Simulation summary

crystal	space group	case	method	remark	surface energy [J m-2]	experiment
orthorhombic TiVGe4	F222	(110) slab, film 8.5 angstroms in thickness	r2SCAN	doubtful: it includes the strain energy of another functional's geometry	1.52	-
trigonal GeMg2Se3	P-3m1	(11-20) slab, film 5.9 angstroms in thickness	rev-vdW-DF2	doubtful: it includes the strain energy of another functional's geometry	0.88	-
monoclinic Co2GeSi	P2_1	(001) slab, film 13.5 angstroms in thickness	PBEsol	-	2.22	-
orthorhombic TiMo	Cmmm	(100) slab, film 9.4 angstroms in thickness	PET-MAD-S 1.6 (machine-learned potential)	-	2.70	-
tetragonal BaCu2As2	I4/mmm	(100) slab, film 6.3 angstroms in thickness	r2SCAN+D3(BJ)	-	1.07	-
MgZnO2	P3m1	(11-20) surface, 6.5 Å film	PBEsol	-	1.24	-
rhombohedral MgPtO2	R-3m	(11-20) slab, film 4.5 angstroms in thickness	MACE-MPA-0 (machine-learned potential)	-	0.96	-
tetragonal GaAl2As3	I-4m2	(100) slab, film 4.0 angstroms in thickness	r2SCAN	doubtful: it includes the strain energy of another functional's geometry	0.66	-
orthorhombic VMoCo2Si2	Pmn2_1	(100) slab, film 5.3 angstroms in thickness	PET-OMat-S (machine-learned potential)	-	2.83	-
L12 Pt3Fe	Pm-3m	(111) surface, 4.5 Å film	MEAM (force field)	not the ground state	2.10	-
tetragonal K2RbCl3	I4/mmm	(110) slab, film 12.7 angstroms in thickness	PET-MAD-S 1.6+D3(BJ) (machine-learned potential)	-	0.21	-
Ag	Fm-3m	(110) surface, 17.6 Å film	EAM (force field)	-	1.02	Ag (Fm-3m): mean surface energy = 1.14 J/m² (crystal-vapour)
cubic KTl2Bi	Fm-3m	(110) slab, film 8.6 angstroms in thickness	PET-MAD-S 1.6 (machine-learned potential)	-	0.25	-
tetragonal Hf2N2O	I4/mmm	(101) slab, film 11.2 angstroms in thickness	SevenNet-l3i5+D3(BJ) (machine-learned potential)	-	1.11	-
RuCoGaAl	P4mm	(110) surface, 4.2 Å film	SevenNet-0 (machine-learned potential)	-	1.84	-
tetragonal CrFeNiCu	P4mm	(110) slab, film 3.4 angstroms in thickness	PBE	doubtful: it includes the strain energy of another functional's geometry	2.08	-
orthorhombic Ru5Pt	Pmmn	(010) slab, film 6.4 angstroms in thickness	SevenNet-0 (machine-learned potential)	-	3.16	-
SrCa3O4	R-3m	(11-20) surface, 8.6 Å film	PBE	doubtful: it includes the strain energy of another functional's geometry	1.39	-
trigonal ScAlN2	P3m1	(11-20) slab, film 6.7 angstroms in thickness	SevenNet-0 (machine-learned potential)	-	1.24	-
face-centered cubic Au	-	(001) slab, film 6.1 angstroms in thickness	PET-OMAD-S (machine-learned potential)	-	1.23	Au (Fm-3m): mean surface energy = 1.4 J/m² (solid-vapor)
orthorhombic ZnSiN2	-	(010) slab, film 9.4 angstroms in thickness	PET-OMat-S (machine-learned potential)	-	1.95	-
orthorhombic Sc2InY2N5	Immm	(010) slab, film 7.0 angstroms in thickness	PET-MAD-S 1.6 (machine-learned potential)	-	1.19	-
cubic GeTe	-	(100) slab, film 12.0 angstroms in thickness	LDA	doubtful: it includes the strain energy of another functional's geometry	0.29	-
cubic NiSi2	Fm-3m	(110) slab, film 5.7 angstroms in thickness	PBE	doubtful: it includes the strain energy of another functional's geometry	1.29	-
WNbSi4	I41/amd	(001) surface, 8.0 Å film	PBE	doubtful: it includes the strain energy of another functional's geometry	2.18	-
β-FeB	-	(001) slab, film 6.0 angstroms in thickness	PBE	-	2.70	-
monoclinic In3GaN4	Cm	(010) slab, film 3.5 angstroms in thickness	r2SCAN	doubtful: it includes the strain energy of another functional's geometry	1.18	-
15R-ZnS	R3m	(11-20) surface, 3.8 Å film	r2SCAN	doubtful: it includes the strain energy of another functional's geometry	0.44	-
RhCuAl4	I422	(100) surface, 5.9 Å film	PET-MAD-S 1.6 (machine-learned potential)	-	1.73	-
hexagonal MoRuN2	P6_3/mmc	(11-20) slab, film 4.3 angstroms in thickness	PET-OMat-S (machine-learned potential)	-	1.75	-
orthorhombic PtPdGeSi	Pmn2_1	(100) slab, film 7.2 angstroms in thickness	PBEsol	-	1.53	-
orthorhombic InAlN2	Pmc2_1	(010) slab, film 5.8 angstroms in thickness	PBE	doubtful: it includes the strain energy of another functional's geometry	1.40	-